According to r²SCAN, tetragonal Ca₂Ga₄Ir₃Pt in P4̄m2, tetragonal has a spectral width of the indefinite-permittivity range of 0.00 eV and a ⟨ε2^inter⟩ (800–2500 nm) of 38.
At the r²SCAN level, cubic CoFeGaTa in F4̄3m, cubic shows a G-modulus of 110 GPa, a modulus of elasticity in tension of 279 GPa, a Poisson ratio of 0.26, a ρ of 11.6 g/cc, a bulk modulus B of 195 GPa and an AU of 0.27.
According to r²SCAN, cubic CuNi₆Sc₁₂ in Im3̄, cubic has a PDOS(EF) of scandium 3d orbitals per eV per atom of Sc of 1.08, a PDOS(EF) of nickel 3d orbitals per eV per atom of Ni of 0.34 and a PDOS(EF) of copper 3d orbitals per eV per atom of Cu of 0.031.
According to r²SCAN, monoclinic Cu₄Ni₃Zn in C2/m, monoclinic has a mean Ni Bader volume of 11.4 Å^3, a mean Cu Bader volume of 11.1 Å^3 and a mean Zn Bader volume of 11.1 Å^3.